Simulation summary

1. Y-substituted wurtzite AlN (8.33% of all cation sites) with substitution limited to every second c-plane cation layer, stress-free, Al44Y4N48 cell, uniform polarization reversal through the layered hexagonal structure: r2SCAN meta-GGA (remark: not checked against measurements) switching barrier E$_b$ 263.2 meV per formula unit, energy difference between the reversed and initial states at fixed dopant positions 0.0 meV per formula unit
2. In-doped wurtzite AlN with In on 8.33% of cation sites, (0001) film at +2% biaxial strain, one quasi-random Al44In4N48 cell, lowest unconstrained path found for polarization reversal in 48 formula units: r2SCAN meta-GGA (remark: not checked against measurements) switching barrier E$_b$ 82.6 meV per formula unit
3. polar Pca2₁ phase of HfO$_2$ with 12.5 cat.% In and compensating vacancies on 3.12% of O sites, stress-free, one quasi-random Hf28In4O62 cell, uniform polarization reversal with the polar and spacer layers swapping roles: GGA-PBEsol (remark: not checked against measurements) switching barrier E$_b$ 64.9 meV per formula unit, energy difference between the reversed and initial states at fixed dopant positions 24.7 meV per formula unit, spontaneous polarization P$_s$ (half the switched charge along c) 45.1 μC/cm²
4. polar orthorhombic ZrO$_2$ (Pca2₁) with N on 3.12% of anion sites, charge-compensated by vacancies on 1.56% of O sites, stress-free, Zr32O61N2 cell, lowest unconstrained path found for polarization reversal in 32 formula units: HSE06 on r2SCAN+rVV10 geometries (remark: not checked against measurements; its saddle is one of uniform reversal) switching barrier E$_b$ 30.9 meV per formula unit
5. polar orthorhombic (Pca21) ZrO$_2$ with Y on 6.25% of the cation sites and Nb on 6.25% of the cation sites, stress-free, one quasi-random Zr28Y2Nb2O64 cell, uniform polarization reversal with oxygen crossing the cation planes, through Pbcm: GGA-PBEsol (remark: not checked against measurements) switching barrier E$_b$ 127.6 meV per formula unit, energy difference between the reversed and initial states at fixed dopant positions 0.5 meV per formula unit, spontaneous polarization P$_s$ (half the switched charge along c) 66.5 μC/cm²
6. polar orthorhombic (Pca21) Hf0.5Zr0.5O2 with Ca on 3.12% of the cation sites and compensating vacancies on 1.56% of the O sites, (001) film at 0% biaxial strain, one quasi-random Zr16Hf15CaO63 cell, lowest unconstrained path found for polarization reversal in 32 formula units: r2SCAN meta-GGA (remark: not checked against measurements) switching barrier E$_b$ 36.8 meV per formula unit
7. Lu-doped wurtzite GaN with Lu on 25% of cation sites, stress-free, one quasi-random Ga36Lu12N48 cell, lowest unconstrained path found for polarization reversal in 48 formula units: DFT-LDA (remark: not checked against measurements) switching barrier E$_b$ 88.9 meV per formula unit
8. cerium-doped Hf$_{0.5}$Zr$_{0.5}$O$_2$ in the polar Pca2_1 phase, Ce on 6.25% of cation sites, (111) film at +2% biaxial strain, one quasi-random Hf15Zr15Ce2O64 cell, uniform polarization reversal with the polar and spacer layers swapping roles: GGA-PBEsol (remark: not checked against measurements; another path to the same state is lower) switching barrier E$_b$ 65.6 meV per formula unit
9. polar orthorhombic (Pca21) HfO$_2$ with Ga on 12.5% of the cation sites and Ta on 12.5% of the cation sites, stress-free, one quasi-random Hf24Ga4Ta4O64 cell, uniform polarization reversal with the polar and spacer layers swapping roles: DFT-LDA (remark: not checked against measurements) switching barrier E$_b$ 66.0 meV per formula unit, energy difference between the reversed and initial states at fixed dopant positions 12.7 meV per formula unit, spontaneous polarization P$_s$ (half the switched charge along c) 49.3 μC/cm²
10. La-doped wurtzite Al$_{0.83}$Sc$_{0.17}$N with La on 16.7% of cation sites, stress-free, one quasi-random Al32Sc8La8N48 cell, lowest unconstrained path found for polarization reversal in 48 formula units: r2SCAN meta-GGA (remark: not checked against measurements; the path passes a structure below both polar states) switching barrier E$_b$ 14.5 meV per formula unit
11. Lu-doped wurtzite GaN with Lu on 33.3% of cation sites, stress-free, one quasi-random Ga32Lu16N48 cell, uniform polarization reversal through the layered hexagonal structure: GGA-PBEsol (remark: not checked against measurements) switching barrier E$_b$ 217.5 meV per formula unit, energy difference between the reversed and initial states at fixed dopant positions 1.4 meV per formula unit, spontaneous polarization P$_s$ (half the switched charge along c) 111.7 μC/cm²
12. polar orthorhombic (Pca21) ZrO2 with Ge on 6.25% of the cation sites, (001) film at +1% biaxial strain, one quasi-random Zr30Ge2O64 cell, uniform polarization reversal through the tetragonal structure: HSE06 on r2SCAN+rVV10 geometries (remark: not checked against measurements; the tetragonal structure is distorted) switching barrier E$_b$ 15.3 meV per formula unit